Calculated properties

vdW-DF-C09 run on cubic IrScLiSb(110) surface [F-43m], 4.5 Å film finished: calculated band gap = 0.00 eV
r2SCAN+SOC run on TaNb14Sn [P4/mmm], neutral Nb vacancy (site 1 of 5), 32-atom cell, from the pure elements (remark: doubtful: it includes the strain energy of another functional's geometry) finished: formation energy = 2.70 eV
MACE-MPA-0 (machine-learned potential) run on rhombohedral GaZnAg2Ca4(11-20) surface [R-3m], 12.8 Å film finished: surface energy = 0.57 J/m²
AM05 run on rhombohedral Li2RbSbBr6 [R-3], Sn-for-Sb substitution (Sn(Sb)), 1 in 4 finished: substitution energy = -0.04 eV
r2SCAN run on rhombohedral SnZrMg2O6 [R3], neutral missing Mg atom (V(Mg)) (site 1 of 2), 40-atom cell finished: mean outward shift of the defect site's first shell of neighbours = 0.193 Å, largest shift of a host atom = 0.308 Å
HISS run on rhombohedral Co2Sb3(11-20) surface [R-3c], 9.6 Å film finished: work function = 5.05 eV
LDA run on monoclinic ZnCdMgS3 [Cm], Ga-for-Cd substitution (Ga(Cd)), 16.7% Ga (remark: doubtful: the moment doesn't fit the electron count, so bands are partly filled on this k-mesh) finished: net spin moment of the cell = 0.877 μB, largest spin moment on one atom = 0.238 μB
PBEsol run on NaCl-type plutonium monobismuthide (remark: not the ground state) finished: magnetic moment = 2.53 μB per atom
PBEsol run on CoPTe [P213] finished: lowest optical phonon at the zone centre (negative if imaginary) = 116.7 cm⁻¹, birefringence (extraordinary less ordinary index) = 0.000
PBEsol run on tetragonal ZnAcPO(100) surface [P4/nmm], 18.3 Å film finished: ionization energy = 3.76 eV
PBEsol run on AgInSe2 [R-3m], Ga substituting for In, 1 in 7 finished: substitution energy = 0.23 eV
HSE06 run on monoclinic Zn3Ni2Hf2(100) surface [C2/m], 12.3 Å film finished: density of states within about 0.2 eV of the Fermi level = 0.407 states/eV per atom
r2SCAN run on rhombohedral ScNa2O6I(11-20) surface [R-3], 5.5 Å film finished: surface energy = 1.28 J/m²
r2SCAN run on tetragonal AlZrSc(110) surface [I4mm], 11.1 Å film finished: work function = 3.62 eV
HSE06 run on namansilite (MnNaSi2O6), (110) slab, 12.6 Å film finished: ionization energy = 7.06 eV
LDA run on KFeF3 [Pm-3m], O substituting for F, 16.7% O finished: density of states within about 0.4 eV of the Fermi level = 0.472 states/eV per atom, spin polarisation near the Fermi level = -88.61 %, net spin moment of the cell = 8.956 μB, largest spin moment on one atom = 4.006 μB
r2SCAN run on tetragonal CuAgW [I4mm] finished: density of states within about 0.2 eV of the Fermi level = 0.538 states/eV per atom, mean Fermi velocity = 5.361 10⁵ m/s
HSE12s+SOC run on rhombohedral ordered Ta0.5Nb0.5C(11-20) surface [R3m], 7.7 Å film finished: calculated band gap = 0.00 eV
PBEsol run on orthorhombic HgAg2GeS2Se2(110) surface [Fmm2], 5.8 Å film finished: electron affinity = 4.61 eV
HSE06 run on stannite silver zinc tin sulfide, Gd-for-Ag substitution (Gd(Ag)), 1 in 8 (remark: doubtful) finished: net spin moment of the cell = 6.75 μB, largest spin moment on one atom = 6.877 μB
r2SCAN run on orthorhombic AuUCsSe3(110) surface [Cmcm], 4.0 Å film finished: largest spin moment on one atom = 2.259 μB
HSE06 run on tetragonal molybdenum iron boride [P4/mbm], C-for-B substitution (C(B)), 1 in 12 finished: density of states within about 0.4 eV of the Fermi level = 0.383 states/eV per atom, spin polarisation near the Fermi level = 21.01 %, net spin moment of the cell = 17.99 μB, largest spin moment on one atom = 2.872 μB
r2SCAN run on HfFePdAl [I-4m2], neutral Pd vacancy, 32-atom cell finished: density of states within about 0.4 eV of the Fermi level = 0.659 states/eV per atom
HSE06 run on ZnGa2S4 [P-42m] finished: lattice constant a = 5.202 Å, lattice constant c = 5.431 Å